* Zn2Ge2As3P (C2): SevenNet-l3i5 (machine-learned potential) polycrystalline transverse sound velocity 2.236 km/s, θD^el 263.8 K